First-principles data

Ti6RhTe2 (P-62m) by r2SCAN → average volume per atom 17.8 Å³ per atom
Cu4La3SrO10 (No. 6) by r2SCAN → Sr-4d N(EF) per eV per Sr atom 0.005, La-5d N(EF) per eV per La atom 0.006, La-4f N(EF) per eV per La atom 0.003, Cu-3d N(EF) per eV per Cu atom 0.19, O-2p N(EF) per eV per O atom 0.082
Ru2TaSc (No. 225) by r2SCAN → average volume per atom 15.8 Å³ per atom
Zn3Tb (No. 62) by r2SCAN → 5d-projected electron count per Tb site in the occupied bands 2.9, band center ε_5d − EF of occupied Tb states -2.00 eV, 3d-projected electron count per Zn site in the occupied bands 9.9, band center ε_3d − EF of occupied Zn states -7.30 eV
InAuAg2Sr (No. 44) by r2SCAN → R(450 nm) 69 %, R(550 nm) 73 %, R(633 nm) 78 %, R(650 nm) 78 %
UCa2F8 (No. 139) by r2SCAN+U → separation of the two highest valence bands in the VBM spin channel 0.00 eV
ZrLiCsCl6 (No. 163) by r2SCAN+rVV10 → E_above_hull 47 meV/atom, cohesive energy 4.04 eV per atom, crystallographic density Dx 2.60 g/cm³
YPt2B2C (I4/mmm) by r2SCAN → elastic modulus c11 320 GPa, elastic modulus c12 187 GPa, elastic modulus c13 137 GPa, elastic modulus c33 386 GPa, elastic modulus c44 63.9 GPa, elastic modulus c66 165 GPa